First-principles data

| Compound | Symmetry | Functional | Remark | net spin moment [μB/atom] |
|---|---|---|---|---|
| Ni2SbTe2 | P6_3/mmc | r2SCAN | - | 0.00 |
| monocalcium silicate (CaSiO3) | I4/mcm | r2SCAN | - | 0.00 |
| Bi2ILuO4 | P4/mmm | r2SCAN | - | 0.00 |
| rhodium cadmium telluride Rh2CdTe | P4/nmm | r2SCAN | - | 0.00 |
| SrSi2B2O8 | Pnma | r2SCAN | - | 0.00 |
| lithium niobium selenide Li3NbSe4 | P-43m | r²SCAN+rVV10 | - | 0.00 |
| AsLaSeSr | P4/mmm | r²SCAN+rVV10 | - | 0.00 |
| scandium iron silicide ScFe2Si2 | I4/mmm | r2SCAN | - | 0.97 |
| 3R-AgO2Sc | - | HSE06 | - | 0.00 |
| ordered Mg0.25Hg0.5Cd0.25S | P-4m2 | r²SCAN+rVV10 | - | 0.00 |
| platinum tin oxide PtSnO4 | P2_1/c | r²SCAN+rVV10 | - | 0.00 |
| lutetium copper arsenide LuCuAs2 | P4/nmm | r2SCAN | - | 0.00 |
| Li-Pt-Sn compound Li2PtSn | F-43m | r2SCAN | - | 0.00 |
| Cl4N3Na5 | R-3m | r2SCAN | - | 0.00 |
| AlRh3Te6 | R-3 | r2SCAN | - | 0.00 |
| yttrium titanium tin oxide Y2TiSnO7 | Imma | r2SCAN | - | 0.00 |
| Pb2BiF7 | Imm2 | r2SCAN | - | 0.00 |
| ZrVGe | I4/mmm | r2SCAN | - | 0.00 |
| ThSiSe | Imm2 | HSE06 | - | 0.00 |
| MgNa2O12Sb4 | R-3 | r2SCAN | - | 0.00 |
| ordered Rb0.5K0.5Pt2 | F-43m | r²SCAN+rVV10 | - | 0.00 |
| TaVO5 | P4/nmm | PBEsol | - | 0.00 |
| BeEu2F2Si | R3m | r2SCAN | the magnetic order is undecided | 2.33 |
| calcium dysprosium thorium sulfide CaDy2ThS6 | P2_1/m | r2SCAN | 4f moments left out | 0.00 |
| ordered GaSb0.25As0.75 | Pmc2_1 | r²SCAN+rVV10 | - | 0.00 |
| lanthanum nickel silicide LaNi2Si2 | I4/mmm | r²SCAN+rVV10 | - | 0.00 |
| LaRh2As2 | P4/nmm | PBE | - | 0.00 |
| tetrapotassium orthosilicate (K4SiO4) | P4_2/nmc | r2SCAN | - | 0.00 |
| V2Si2O9 | Pmn21 | r2SCAN | - | 0.00 |
| silver arsenide Ag11As | C2/m | PBEsol | - | 0.00 |
| LiCl·H2O | P2/c | r2SCAN | - | 0.00 |
| lithium monouranate (Li2UO4) | Cmce | r2SCAN | - | 0.00 |